Calculated properties

AgBa2O6Re in R-3 by DFT-r2SCAN => r2SCAN electronic dielectric constant 5.28
B9CuIN9 in P-6 by DFT-r2SCAN => r2SCAN electronic dielectric constant 4.16
CsAgCl2 in Cmcm by DFT-r2SCAN => r2SCAN electronic dielectric constant 3.15
ordered Na0.8Li0.2F in Immm by DFT-r2SCAN => r2SCAN electronic dielectric constant 1.84